First-principles data

compound, system, method, remark, infrared intensity per cell for polarization perpendicular to the surface [km/mol]
α-cristobalite SiO2(101) with 4.9 single silanols per nm², "band of the Si-O stretch of O bonded to Hf and Si (mixed with the Hf-O stretch of O bonded to Hf and Si; one mode per cell) at the reacting site before the step O-HfI3* + H2S → O-HfI2(SH)* + HI (earlier: HfI4 binds at O-H and loses I as HI), 1.6 nm² cell", rev-vdW-DF2, not checked against measurements, 400